Computed values

| compound | symmetry | case | functional | remark | result |
|---|---|---|---|---|---|
| cobalt monosilicide (CoSi) | P2₁3, #198 | O at a vacancy trap on the Si sublattice, O coordinated by 1 Si and 3 Co, vacancy formation energy included, O from H₂O releasing H₂, removed Si referenced to elemental Si | r²SCAN | not checked against measurements | solution energy E_sol excluding zero-point energy 4.37 eV; zero-point-corrected energy of solution ΔE_sol 4.15 eV |
| In₂O₃ in the amorphous phase | - | O atom (neighbours In at 2.10 Å (which has 5 O), In at 2.17 Å (5 O), In at 2.27 Å (5 O), In at 2.39 Å (6 O); 2.72 Å from the defect) at an O vacancy (charge 0; the missing O was bonded to 4 In; nearest metals In at 2.0 Å, In at 2.0 Å, In at 2.4 Å, In at 2.7 Å and In at 4.0 Å) | r2SCAN ΔSCF | not checked against measurements; a learned potential made the glass; it may ionize in a larger cell | XPS chemical shift ΔE_b of the O 1s level relative to its mean in the defect-free film 0.29 eV |
| bare, unpassivated NiSi(010) (space group No. 62, Pnma setting, b shortest) | - | Cl atom (bonded to Si of the surface; one of 2 alike) of reacted SnCl4 (split into Cl2Sn (on Ni and Si) and 2 × Cl (on Si)), at a coverage of 0.89/nm² | r2SCAN ΔSCF on r2SCAN+rVV10 geometries | its lab check passed, but had no case like this; the thin slab distorts; the surface is metastable, as it has a lower form; other products may be lower | E_B(Cl 2p3/2) (E_F = 0, calibrated to one experimental line) 198.73 eV |
| a-InGaZnO₄ (6.9 OH/nm²) | - | Si atom (bonded to 3 C, and to O of the surface) of intact adsorbed SiMe3Cl, at a coverage of 0.86/nm² | HSE06 ΔSCF on r2SCAN+rVV10 geometries | its lab check passed, but had no case like this; one small patch, and a learned potential made the glass; the surface is metastable, as it has a lower form; partly dissociated, with a bond stretched by over 18%; at best metastable, as a reacted form is lower | Si 2p3/2 core-electron binding energy (CEBE) from the adsorbate-free substrate's vacuum level on a scale anchored to one measured line 105.88 eV |
| one Cd atom on free-standing pristine monolayer 1T-ZrS2 | - | - | r2SCAN+rVV10 | this method missed its lab check; may not be converged | binding energy at the most stable site, relative to the free atom (positive = bound) 0.30 eV; E_TS (through-sheet penetration, free atom = 0) 3.71 eV; relative energy of the deepest site (zero: Cd atom in its bulk) 1.03 eV; energy relative to bulk Cd at the transition state for passing through 5.03 eV |
| (101) face of alpha-cristobalite SiO₂ carrying 4.9 hydroxyls per square nanometre as single silanols | - | N atom (in C6H18HfN3OZn; bonded to 2 C, Zn and Hf) of the adsorbed product of the step Zn-O-H* + Hf(NMe2)4 → Zn-O-Hf(NMe2)3* + HNMe2 (earlier: ZnMe2 binds at O-H and loses Me as CH4, then H2O replaces the grafted group's Me with OH, releasing CH4), at a coverage of 0.61/nm² | HSE06 ΔSCF on r2SCAN+rVV10 geometries | not checked against measurements; the product may have lower forms | core-level shift (CLS) of N 1s referenced to the N atom with 2 C and one Hf as nearest neighbors in an isolated Hf(NMe2)4 molecule 1.40 eV |
| cobalt disilicide (CoSi₂) | - | type A step (close-packed edge, {100}-type riser) between (111) terraces, C1 (fluorite) structure, non-reconstructed stepped (335) surface, whole Si-Co-Si sandwich outermost, stoichiometric one-layer steps between 11.9 Å terraces, energetically second most favourable edge in PBEsol halfway between the chemical potential limits, edge coordination down to 5 at Si | GGA-PBEsol | such dipoles came out smaller than the few measured ones | step dipole per period along the edge (positive values lower the work function) 0.260 D |
| rutile TiO₂/SiO₂ (100) superlattice | - | 1/3 cation-layer period, stress-free, P2/m symmetry, axes of the parent rutile cell | PBEsol on r2SCAN+rVV10 geometries | not checked against measurements | a-axis Born effective charge averaged over the Ti atoms 3.65 e; average Born effective charge of Ti along the b axis 4.40 e; ⟨Z*_cc⟩ of Ti 7.65 e; a-axis Born effective charge averaged over the Si atoms 4.44 e; average Born effective charge of Si along the b axis 4.18 e; ⟨Z*_cc⟩ of Si 4.12 e |
| OSG (SiCOH) with one methyl group per Si atom (modeled as Si₂₂C₂₂O₃₃H₆₆) | - | one Ne atom, saddle-point configuration at one amorphous cell's bottleneck, nearest atom 1.56 Å from the bottleneck center in the gas-free matrix, minimum penetrant–matrix distance Ne–H 2.48 Å | r2SCAN+rVV10 | the glass is a bond-switching model | Bader atomic charge Q(Ne) -0.02 e; max. glass-atom displacement 1.11 Å; strain energy of the glass network 0.07 eV |
| hcp Ti (11-27)[1-100] symmetric tilt grain boundary | - | - | RPBE | not checked against measurements; a lower structure may exist; the work of separation may be too high; may not be converged; the cut leaves faces that lie above the crystal's plain ones; may depend on the cell's size; the boundary is a wide layer | work of separation of the interface 3.20 J/m^2 |
| gaseous SrI2 | - | name: strontium diiodide | PBE0-D3(BJ)//ωB97X-D3(BJ) | not checked against measurements; probably a little low, as the bonds to iodine come out too short | vertical first electron affinity 1.10 eV; vertical photodetachment energy of the anion 1.40 eV |
| (110) face of molybdenum with a half monolayer of atomic oxygen adsorbed in threefold hollow positions (2×1 periodicity) | - | aniline adsorbed, 1.12 nm² surface unit cell | rev-vdW-DF2//r2SCAN+rVV10 | not checked against measurements | adsorption energy for molecular (undissociated) adsorption, negative if favourable -1.22 eV |